According to GGA-PBE, the (112̄0) facet of silver subfluoride (Ag₂F) (film thickness 4.4 Å) has a work function φ of 4.37 eV.
At the GGA-PBE level, the (101̄0) facet of ordered Sn₀.₂₅Si₀.₂₅Ge₀.₅ in P6₃mc (H-passivated thin film, t = 14.3 Å) shows an E_vac − E_VBM of 4.30 eV.
At the LDA level, ordered W₀.₂₅Mo₀.₇₅Se₂ in Pmm2 (remark: doubtful: it includes the strain energy of another functional's geometry) shows a formation energy per atom of -0.69 eV/atom.
According to r2SCAN+D3(BJ), the (112̄0) facet of In₂NP in P3m1 (film thickness 7.8 Å) has an EA of 4.61 eV.